Calculated properties

formula & space group & functional & remark & calculated band-gap energy [eV] \\
\hline
tetragonal SmNiBi₂ & P4/nmm & DFT (r2SCAN) & 4f levels left out & 0.0 \\